{"compound": "Zr₅TiN₆", "space_group": "C2/m", "system": "Nb_Zr (site 1 of 3), 1 in 15", "method": "r2SCAN", "electronic density of states near the Fermi level (within about 0.4 eV) [states/eV per atom]": 0.374}